rev-vdW-DF2 run on gaseous Ni(hfac)2(thf)2, from the crystal with space group P42/mnm, 2 formula units per primitive cell finished: permanent electric dipole moment (μ) = 0.71 D, mean Ni–O bond distance = 2.032 Å
ωB97X-D3(BJ) run on gaseous IrH(SiHCl2)(acac)(CO), acac: acetylacetonate finished: net dipole moment = 5.30 D